Calculated properties

Compound; Symmetry; System; Functional; Remark; Result; experiment
trigonal MgPb2S2Se; No. 164; +1% biaxial strain parallel to (0001); SevenNet-l3i5 (machine-learned potential); -; mean atomic volume 25 Å3/atom; -
KCs3BrICl2; P4/mmm; -; PET-OMat-S (machine-learned potential); -; mean atomic volume 48 Å3/atom; -
MoSSe; -; 2D slab, isotropic in-plane strain of +1.5%; r2SCAN; -; calculated minimum direct energy gap 1.462 eV; -
orthorhombic Ni2MnMo; No. 47; -; MACE-MPA-0 (machine-learned potential); not the ground state; Debye temperature derived from elastic moduli 447.4 K; -
orthorhombic Zr2ScKO6; No. 25; -; PBE; -; m_e* 2.80 m_e; -
monoclinic Co4YCaO7; No. 5; -; PBE+U; -; "cell length a 8.717 angstrom; length of lattice vector b 8.785 angstrom; c lattice constant 6.144 angstrom; β (conventional cell) 134.5 degrees"; -
tetragonal CdCu2GeTe4; No. 82; (110) in-plane biaxial strain of +1.5%, no out-of-plane cell relaxation; PBE; -; "mean distance to the closest neighbouring atom 2.658 angstrom; minimum distance from Ge to its nearest neighbors 2.717 angstrom; maximum distance from Ge to its first-shell neighbors 2.727 angstrom"; -
HfSSe; P21/m; +1.6% uniaxial strain along [001], other dimensions held; r2SCAN+rVV10; -; lowest Γ-point phonon frequency excluding acoustic modes (imaginary reported as negative) 57.41 cm^-1; -
NiAs-type niobium(II) sulfide; No. 194; -; PBEsol; doubtful: the cell may not be fully relaxed; "density of electronic states g(E) within roughly 0.2 eV on either side of the Fermi level 1.330 states/eV per atom; ⟨v_F⟩ 2.699 10⁵ m/s; relative energy vs. the P-6m2 polymorph 369.5 meV atom⁻¹"; -
spinel CdY2S4; No. 227; (001) in-plane biaxial strain of +3%, no out-of-plane cell relaxation; PBE0; -; calculated minimum direct energy gap 2.830 eV; -
monoclinic Ni2Li7KO6; No. 12; -; PBE+U; -; formation energy -1.7 eV/atom; -
rhombohedral tin monotelluride (SnTe); No. 166; constrained to the GeTe lattice; PET-MAD-S 1.6 (machine-learned potential); -; bulk modulus B_0 76 GPa; unstrained SnTe (cubic, Fm-3m): bulk modulus 43.5 GPa (300 K)
InBiTe3; -; 2D slab; HSE03; -; calculated minimum direct energy gap 1.338 eV; -
Ge7Si; C2/m; +0.5% biaxial strain in the (001) plane; PET-OMAD-S (machine-learned potential); -; "strain energy 0.527 meV atom⁻¹; average in-plane stress (tensile positive) 0.731 GPa"; -
cubic tin(IV) nitride (Sn3N4); No. 220; -; SevenNet-l3i5 (machine-learned potential); -; "G_H 44.97 GPa; Young's modulus E in the Hill approximation 116.0 GPa; elastic stiffness coefficient c11 123.5 GPa; elastic stiffness coefficient c12 76.12 GPa; elastic stiffness coefficient c44 68.97 GPa"; Sn3N4 (γ, spinel, Fd-3m): shear modulus 64 GPa (nanoindentation)
rhombohedral GeSi4; No. 166; +0.75% [1-100] uniaxial strain; PBE; -; "c lattice constant 47.72 angstrom; ρ 2.910 g/cm^3; mean distance to the closest neighbouring atom 2.374 angstrom; minimum distance from Ge to its nearest neighbors 2.403 angstrom; maximum distance from Ge to its first-shell neighbors 2.485 angstrom; mean ε_trans -0.148 %"; -